hydroxylated α-Al2O3(0001) termination with 15.3 μ-OH/nm², Al atom (in CH3AlCl; bonded to C and Cl, and to 3 O of the surface) of the adsorbed product of the step O-H* + AlMe2Cl → O-AlMeCl* + CH4, adsorbate coverage of 0.73 per nm² by r²SCAN ΔSCF on r²SCAN+rVV10 geometries (remark: its lab check passed, but had no case like this; its calibration, in a metal, may not carry over; the product may have lower forms) => Al 2p3/2 binding energy (referenced to the vacuum level of the adsorbate-free surface, calibrated to one measured line) 77.80 eV
bare RuAl(110) surface, surface Al atom (bonded to 6 Ru and 4 Al, and to Al of the adsorbate; 0.1 Å below the adsorbate-free surface's top heavy atom) beside intact adsorbed AlCl3, adsorbate coverage of 1.00 per nm² by r²SCAN ΔSCF on r²SCAN+rVV10 geometries (remark: its lab check passed, but had no case like this; its calibration, in a metal, may not carry over; at best metastable, as a reacted form is lower) => Al 2p3/2 core-level binding energy relative to E_F (calibrated against one experimental peak) 71.83 eV